According to DFT (r2SCAN), the (112) surface of Mg7Pt2Au2 (I4/mmm) has an E_surf of 0.98 J/m2.
According to hybrid DFT (HSE06), CrMgP₂O₇ (C2) has a theoretical band-gap energy of 4.16 eV.
According to DFT (r2SCAN), the CdAg₂GeTe₂Se₂(101) surface (C2) has an E_surf of 0.29 J/m2.
According to DFT (r2SCAN), BaAlGe (P-6m2) has a spin polarization of the current (negative for minority spin) of 0.00 %, a minimum plasma energy ħω_p over all directions of 2.47 eV, a plasma frequency maximized over polarization directions of 3.85 eV, a resistivity × mean free path (ρλ) of 22.5 10⁻¹⁶ Ω m², a best-axis ρλ product of 18.2 10⁻¹⁶ Ω m² and a highest ρλ among the transport axes of 42.2 10⁻¹⁶ Ω m².
According to r2SCAN, harmonic, SnCu₂Se₂S (Cmc2₁) has a phonon cutoff frequency from r2SCAN of 289 cm-1, a minimum r2SCAN phonon frequency at cell-doubling zone-boundary points (negative if imaginary) of 39 cm-1, an upper edge divided by lower edge of the lowest-frequency gap in the r2SCAN phonon spectrum (set to 1 without a gap) of 1.15, an RMS displacement of Sn along one axis at 0 K (r2SCAN) of 0.0398 Å, a tin phonon band centre ω_av (r2SCAN) of 131 cm-1 and a mean force constant of Sn (r2SCAN) of 166 N/m.
At the r2SCAN+U level, Mn₂SrF₆ (P-31m) (remark: the magnetic order is undecided) shows a magnetization M of 1.11 Bohr magnetons per atom.
According to DFT (r2SCAN), TlY₄S₂ (Cmcm) has a magnetization M of 0.00 Bohr magnetons per atom.
According to DFT (r2SCAN), Pd4Al3Ge (R3) has a ΔE_f of -0.78 eV/atom.
According to DFT (r2SCAN), Rh₂LaGe₂ (I4/mmm) has a V/N of 18.7 Å³/atom.
At the DFT (r2SCAN) level, Zr3AuO (Cmcm) shows a modulus of rigidity (G) of 67 GPa and a Young's modulus of elasticity of 177 GPa.
At the r2SCAN+rVV10 level, MnTi2S6 (C2/m) shows a density of 3.26 g/cm^3, a formation energy with respect to competing phases of 25 meV per atom and an atomisation energy per atom of 4.78 eV/atom.
At the r2SCAN, from the Fermi surface level, HfNbPt6 (P63/mmc) shows an average Drude plasma frequency of 2.55 eV.
According to DFT (r2SCAN), the (106) surface of Ti6TaRh5 (P4/mmm) has an E_surf of 1.94 J/m2.
At the r2SCANh level, LiBeAs (P4/nmm) shows a theoretical band-gap energy of 1.82 eV.
At the r2SCAN+rVV10 level, Ag₃KTeSe (P-1) shows a bulk modulus of 33 GPa.
At the DFT (r2SCAN) level, SnNa₃ (I4/mmm) shows a magnetization M of 0.00 Bohr magnetons per atom.
According to DFT (r2SCAN), ordered ZnSe₀.₂₅S₀.₇₅ (I-42m) (temperature: 300) has a maximum directional lattice thermal conductivity at 300 K from the Boltzmann transport equation with r2SCAN of 23.54 W/m-K, an isotropic average of the lattice thermal conductivity tensor at 300 K without isotopic disorder (phonon Boltzmann equation, r2SCAN meta-GGA) of 24.00 W/m-K, a r2SCAN BTE 4ph share of heat-carrying phonon scattering at T = 300 K of 16.2 %, a phonon MFP at 50% of cumulative κ_L at 300 K from the Boltzmann transport equation with r2SCAN of 253.4 nm, an aa component of the lattice thermal conductivity tensor at 300 K (BTE with r2SCAN force constants) of 22.09 W/m-K and a b-axis lattice thermal conductivity at 300 K from the Boltzmann transport equation with r2SCAN of 22.09 W/m-K.
At the DFT (r2SCAN) level, the Y₂BaS₄(101) surface (Pnma) shows an E_surf of 0.75 J/m2.
At the r2SCANh level, BiYO₄ (P2₁/c) shows a V/N of 13.3 Å³/atom.
At the AMSET without the carriers' screening of phonons (r2SCAN's bands fitted to HSE06's, with spin-orbit coupling) level, defect chalcopyrite ZnGa2S4 (I-4) shows a μ_h (AMSET, 600 K) of 7 cm²/Vs, an AMSET-calculated p-type power factor maximized over carrier concentration at 600 K of 15.4 μW/(cm K²), a S (AMSET, p = 10¹⁹ cm⁻³, T = 600 K) of 511 μV K⁻¹, a dimensionless figure of merit at 600 K, optimized over hole concentration, for an assumed phonon thermal conductivity of 0.61, an AMSET hole mobility along the second-best axis at 600 K of 7 cm²/Vs and a hole POP scattering rate at 600 K (undoped crystal) of 208.8 per ps.
At the strained cells' levels (r2SCAN, without spin-orbit coupling) level, PtZnO₃ (R-3) shows a conduction-band deformation potential of 4.7 eV.
At the hybrid DFT (HSE06) level, MgHgZn2S4 (I-42m) shows a theoretical band-gap energy of 2.66 eV.
According to r2SCAN+rVV10, from the optical spectrum, Y4HgTe3 (R-3m) has a plasma frequency of the Drude term of 3.43 eV.
According to r2SCAN+U, V₂FeAgO₇ (P-1) (remark: without LO-TO splitting) has a highest optical phonon frequency at Γ of 970 cm-1.
At the DFT (r2SCAN) level, NiTmSi₂ (Cmcm) shows a defect-free London length λ_L calculated with r2SCAN, including the spin-orbit correction if any of 47 nm, a clean-limit coherence length (r2SCAN, with any SOC correction) of 2328 nm, a product λ⟨ω²⟩ of EPC constant and mean square phonon frequency in r2SCAN, with any SOC correction of 269 meV² and a logarithmic average phonon frequency ω_log of 19.8 meV.
According to DFT (r2SCAN), NaAsTeO₆ (P-31c) has a density of 4.78 g/cm^3, a formation energy with respect to competing phases of -60 meV per atom and an atomisation energy per atom of 3.97 eV/atom.
According to DFT (r2SCAN), tetragonal Heusler SnFeRh₂ has a density of 10.57 g/cm^3, a formation energy with respect to competing phases of -22 meV per atom, an atomisation energy per atom of 5.09 eV/atom and a Fermi-level density of states of 0.26 per eV per atom.
According to HSE06, on the structure from r2SCAN+U+rVV10, of the electrons alone, at long wavelengths, MnFeCl4 (R-3m) has a HSE06 refractive index of 1.804 and a HSE06-calculated refractive-index anisotropy Δn of 0.168.
According to DFT (r2SCAN), BiCu3Se4 (Cm) (temperature: 300) (remark: without scattering by electrons; metallic, and in good metals electrons carry most of the heat; the lattice part leaves out scattering by electrons, so may be too high) has a maximum directional lattice thermal conductivity at 300 K from the Boltzmann transport equation with r2SCAN of 1.47 W/m-K, an isotropic average of the lattice thermal conductivity tensor at 300 K without isotopic disorder (phonon Boltzmann equation, r2SCAN meta-GGA) of 1.22 W/m-K, an aa component of the lattice thermal conductivity tensor at 300 K (BTE with r2SCAN force constants) of 1.45 W/m-K, a b-axis lattice thermal conductivity at 300 K from the Boltzmann transport equation with r2SCAN of 1.47 W/m-K and a lattice thermal conductivity κ_L in the c direction at 300 K from the phonon BTE with the r2SCAN functional of 0.76 W/m-K.
According to r2SCAN+rVV10, CuBSeS (Cc) has a magnetization M of 0.00 Bohr magnetons per atom.
According to DFT (r2SCAN), ordered Hf₀.₅Ti₀.₅Pd₃ (P6₃/mmc) has a width of the photon-energy interval showing hyperbolic behaviour of 0.00 eV, a chroma √(a*² + b*²) of 1, a CIELAB L* of 82.5, an a* value of 0.00, a b* of 0.0 and a minimum plasma frequency over polarization directions of 2.32 eV.
According to DFT (r2SCAN), the Ti₂HfN(201) surface (C2/m) has a workfunction of 3.68 eV.